CaPt6B4 [No. 164]
functional: r2SCAN+rVV10
ΔEf: -0.4 eV per atom

Sm2LuV3O12 [No. 88]
functional: r2SCAN
ΔEf: -3.2 eV per atom

Y2GeCl2 [R-3m]
functional: r2SCAN+rVV10
ΔEf: -2.0 eV per atom

NaAuSe [No. 62]
functional: r2SCAN+rVV10
ΔEf: -0.7 eV per atom

Ba3Nb2O7 [No. 139]
functional: PBEsol
ΔEf: -2.9 eV per atom

Sc2HfSe4 [C2/m]
functional: PBEsol
ΔEf: -1.6 eV per atom

titanium tin carbide MAX phase
functional: PBEsol
ΔEf: -0.8 eV per atom

LiMgPd2 [No. 123]
functional: r2SCAN
ΔEf: -0.6 eV per atom